formula; symmetry; case; functional; remark; result
zinc(II) oxide(100) slab; P4₂/mnm; 5.5 Å film; PBE; doubtful: it includes the strain energy of another functional's geometry; E_surf 0.58 J/m^2
ZrPdSn; F-43m; In substituting for Sn, 1 in 8; r2SCAN; -; substitutional energy 0.94 eV
rock-salt zirconium mononitride; Fm3̄m; N-site P (P_{N}), 12.5% P; vdW-DF2; doubtful: the k-mesh, or the interpolation on it, may be too coarse; density of states within about 0.4 eV of the Fermi energy 0.328 states/eV per atom
In2PSb; P3m1; neutral In vacancy (next to 1 P and 3 Sb), 36-atom cell; LDA; doubtful; density of states within about 0.4 eV of the Fermi energy 0.200 states/eV per atom
ordered GeTe₀.₅Se₀.₅; R3m; -; PBE; doubtful: it includes the strain energy of another functional's geometry; E_form -0.16 eV atom⁻¹
Ir2Pd; I4/mmm; (100) surface, 4.1 Å film; PBE; -; workfunction 4.90 eV
B2 C4 Li1(010) slab; Amm2; 3.9 Å film; RPBE; doubtful: it includes the strain energy of another functional's geometry; E_surf 3.47 J/m^2
TiSnGe4Si2O16; Pmm2; -; PBEsol; -; E_form -2.11 eV atom⁻¹